DFT results

- CaPdPtSi2 [I4mm, tetragonal]: r²SCAN total magnetic moment per atom 0.0 Bohr magnetons per atom